DFT results

## PtPd5As in P4/mmm, As(Pd)^× defect (12-fold site), 28-atom cell
DFT-PBEsol results
D(E) averaged from about 0.4 eV below to about 0.4 eV above E_F: 0.733 states/eV per atom

## Mo3Pd2N in P4132, C(N) defect, 1 in 4
DFT-r2SCAN results
D(E) averaged from about 0.4 eV below to about 0.4 eV above E_F: 0.567 states/eV per atom